DD-r²SCAN run on zinc-blende Si₀.₅Ge₀.₅, N at the Si position (N_Si), atomically ordered alloy, global-minimum geometry for each charge state q (remark: the same atoms are lower as another defect; not checked against measurements) finished: transition level above valence band (0/-1) = 0.78 eV, pressure coefficient of the transition level's height above the valence band (0/-1) = 19 meV/GPa, pressure coefficient of the transition level's depth below the conduction band (0/-1) = -36 meV/GPa
HSE06 run on zinc-blende SiC, Ga at the Si position (Ga_Si), global-minimum configuration found for each charge state (remark: not checked against measurements) finished: transition level above valence band (0/-1) = 0.31 eV, pressure coefficient of the transition level's height above the valence band (0/-1) = 1 meV/GPa, pressure coefficient of the transition level's depth below the conduction band (0/-1) = -3 meV/GPa [measured: SiC (3C, F-43m): defect level above the valence band = 343 meV (single crystal, for Ga, acceptor, cubic site, photoluminescence)]
r²SCAN with HSE06 band edges + a polaron self-interaction correction run on Al3 N4 Y1 [#8], B at the Al position (B_Al), ordered alloy, Wyckoff position 2a, coordinated by 4 N at an average distance of 1.92 Å (remark: the host's gap may be too narrow) finished: transition level above valence band (+1/0) = 0.82 eV, transition level below conduction band (+1/0) = 2.89 eV
r²SCAN+rVV10 with spin–orbit coupling run on Te_W in free-standing monolayer 2H-WTe₂ (remark: such values missed their lab check) finished: transition level above valence band (+1/0) = -0.17 eV, transition level below conduction band (+1/0) = 1.02 eV, transition level relative to the vacuum level (+1/0) = -4.76 eV, transition level above valence band (0/-1) = 0.55 eV, transition level below conduction band (0/-1) = 0.30 eV, transition level relative to the vacuum level (0/-1) = -4.04 eV